Calculated properties

Within PBEsol, KNa2BN2 in I4/mmm (remark: without LO-TO splitting) is found to have a maximum zone-center phonon frequency (no LO-TO splitting) of 1660 cm⁻¹.
Within PBEsol, Rb2AlF6 in P-3m1 (at the lattice parameters of K2AlF6) (remark: without LO-TO splitting) is found to have a maximum zone-center phonon frequency (no LO-TO splitting) of 578 cm⁻¹.